Computed values

Task: estimate the r²SCAN result for monoclinic AlHfVO$_{6}$ [C2].
Answer: E$_{form}$ -3.12 eV atom⁻¹

Q: What does r2SCAN+U+rVV10 give for trigonal Mn ferrite [P3m1]?
A: The E$_{form}$ is -1.72 eV atom⁻¹.
Experiment gives MnFe2O4 (spinel, Fd-3m) a formation enthalpy of -292.8 kcal/mol (298 K, galvanic cell EMF).

Q: What does r2SCAN+U give for monoclinic Ca$_{3}$Mo$_{2}$O$_{7}$ [Cc]?
A: The E$_{form}$ is -2.74 eV atom⁻¹.

Task: estimate the r²SCAN result for orthorhombic Co$_{2}$NiAs [Cmcm].
Answer: E$_{form}$ -0.05 eV atom⁻¹

Task: estimate the r2SCAN+U result for monoclinic V$_{3}$O$_{4}$ [P2/c].
Answer: E$_{form}$ -2.37 eV atom⁻¹

Q: What does r2SCAN+rVV10 give for Li3Mg6Sb3N2 [P-3m1]?
A: The E$_{form}$ is -0.52 eV atom⁻¹.

Task: estimate the r2SCAN+U result for monoclinic Cr$_{2}$NbO$_{6}$ [P2$_{1}$/c].
Answer: E$_{form}$ -2.52 eV atom⁻¹

Q: What does r²SCAN give for cubic BaIrP [P2$_{1}$3]?
A: The E$_{form}$ is -1.09 eV atom⁻¹.

Q: What does r²SCAN give for trigonal TiCr$_{3}$Al$_{2}$ [P$\bar{3}$m1]?
A: The E$_{form}$ is -0.16 eV atom⁻¹.

Task: estimate the r2SCAN+U result for orthorhombic TaMo$_{2}$O$_{6}$ [Pna2$_{1}$].
Answer: E$_{form}$ -2.47 eV atom⁻¹

Q: What does r²SCAN give for monoclinic LiMgH$_{3}$ [C2/m]?
A: The E$_{form}$ is -0.31 eV atom⁻¹.

Q: What does r2SCAN+U+rVV10 give for triclinic ZnNiSb$_{2}$O$_{5}$ [P$\bar{1}$]?
A: The E$_{form}$ is -1.43 eV atom⁻¹.